Simulation summary

Compound & Symmetry & Case & measured & Functional & Remark & Result \\
\hline
BaLaAl4 & #191 & - & - & r2SCAN & - & volume 28.6 Å3/atom \\
Ga knocked out of InP at −2% strain & - & - & - & VASP (LDA) & - & minimum recoil energy for displacement 8.52 eV; Frenkel pair energy 4.43 eV; Ea (return) 0.578 eV; relaxation volume Ω_rel of the pair -9.81 Å3 \\
Cs3BiV2O8 & #164 & - & - & BEEF-vdW & - & density ρ 4.76 g cm⁻³ \\
Mg2RhTaO6 & #146 & - & - & r2SCAN & - & E_form -2.51 eV per atom \\
MoS2–WS2 alloy (5% WS2) doped with Ta to 10^16.8 cm⁻³, grown at 800 °C, anion share 0.85 and a hydrogen partial pressure of 10^−4 bar, with a post-growth anneal at 675 °C & - & - & - & our DFT code (r2SCAN) & hydrogen from H2 or its compound with the anion, whichever gives it the lower chemical potential & log10 of the free hole concentration p in cm⁻³ 16.69; solid solubility as log10(atoms/cm³) 20.67; supersaturation of the dopant -1.41 eV \\
Cs2CdS2 & #139 & - & - & GW (G0W0 from r2SCAN) & - & calculated VBM–CBM gap 3.94 eV \\
Na2SnS3 & #12 & - & Na2SnS3 (α (low-temperature), monoclinic, C2/c): density 3.39 g/cm³ (experimental density) & r2SCAN+rVV10 & - & density ρ 3.46 g cm⁻³; energy above the lowest-energy combination of other phases -56 meV atom⁻¹; cohesive energy Ec 3.55 eV per atom \\
PbMgF6 (01-15) surface & #148 & - & - & r2SCAN & - & ΔE_ads(CO) with the XC functional of this run -0.57 eV \\
LiAl3B2O8 & #26 & - & - & DD-r2SCANH & - & calculated VBM–CBM gap 10.73 eV \\
NaBi3O4Br2 & #38 & - & - & r2SCAN & - & high-frequency dielectric constant ε∞ (r2SCAN) 5.06 \\
Pt3Ge & #140 & - & - & r2SCAN & - & volume 15.3 Å3/atom \\
Mg2HfRh & #129 & - & - & PBEsol & - & magnetic moment 0.00 Bohr magnetons per atom \\
GaSb (dopant: Mg, doping density: 10^20.45/cm³, growth: 700 °C at anion share 0.75) & - & - & - & our DFT code (r2SCAN) & - & log10 of the free hole concentration p in cm⁻³ 20.44; solid solubility as log10(atoms/cm³) 20.07; supersaturation of the dopant 0.233 eV \\
GaAs, doped with 10^19.12 cm⁻³ Zn, grown at 1000 °C with anion share 0.45 & - & - & - & our DFT code (r2SCAN) & in holes, at the solubility limit & log10 of the doping limit in cm⁻³ 20.73 \\
MgPd2Sn & #123 & - & - & r2SCAN & - & magnetic moment 0.00 Bohr magnetons per atom \\
BiScO4 & #13 & - & - & r2SCAN+rVV10 & - & magnetic moment 0.00 Bohr magnetons per atom \\
Os3IrB4 & #25 & - & - & r2SCAN & - & E_form -0.24 eV per atom \\
Fe2PbAs2 & Pm & - & - & r2SCAN & - & magnetic moment 0.00 Bohr magnetons per atom \\
Nb3Sb4Te3 & Im-3m & (321) surface & - & r2SCAN & - & specific surface energy 0.88 J m-2 \\
BaSi & Cmcm & - & density 4.433 g/cm³ (X-ray) & r2SCAN+rVV10 & - & density ρ 4.42 g cm⁻³; energy above the lowest-energy combination of other phases -27 meV atom⁻¹; cohesive energy Ec 4.08 eV per atom; density of states at the Fermi level 0.25 per eV per atom \\
O incorporated into Al48N48 & - & - & - & HSE (32% exact exchange) with Kumagai-Oba charge correction & - & depth of the transition level between the +1 and −1 charge states 0.651 eV; effective correlation energy U -0.374 eV; optical ionization energy E_opt 2.41 eV \\
Cu: the Cu(111) surface with 2 Si and 2 H added, structure 4677ac & - & - & - & our DFT code (PBEsol) & - & energy relative to the initial configuration -0.93 eV \\
Si: silicon with 2 C, 1 N and 1 H added, and 1 Si removed, structure e2b43f & - & - & - & r2SCAN & - & energy relative to the initial configuration -0.73 eV \\
lithium sulfate (Li2SO4) & #63 & - & - & PET-MAD corrected by r2SCAN, by classical dynamics & - & logarithm of the lithium ion conductivity (or its upper limit) at 600 K with 2% vacancies on the lithium sublattice -1.09 log₁₀ of S/cm \\
Dy2NiCu2Si5 & #99 & - & - & r2SCAN & - & density ρ 6.93 g cm⁻³; energy above the lowest-energy combination of other phases 99 meV atom⁻¹; density of states at the Fermi level 0.20 per eV per atom \\
ZrIr5Al2 & #123 & - & - & r2SCAN & - & E_form -0.89 eV per atom \\
CaPd3 & #115 & - & - & r2SCAN & - & volume 18.0 Å3/atom \\
Pt3Cu2Zn & #71 & neutral Zn vacancy, Zn-rich chemical potentials & - & r2SCAN & - & E_form 2.63 eV \\
Sc5Si6 & Cmmm & - & - & r2SCAN & - & density ρ 3.34 g cm⁻³; energy above the lowest-energy combination of other phases 29 meV atom⁻¹; cohesive energy Ec 5.14 eV per atom; density of states at the Fermi level 0.37 per eV per atom \\
vacancy-ordered double perovskite potassium hexachlorotitanate & - & - & - & HSE06 & - & calculated lowest direct bandgap 3.41 eV \\
SrPr3Ni4 & P21/m & - & - & r2SCAN & - & volume 23.3 Å3/atom \\
Ca2BiVO6 & Cmc21 & - & - & r2SCAN & - & magnetic moment 0.00 Bohr magnetons per atom \\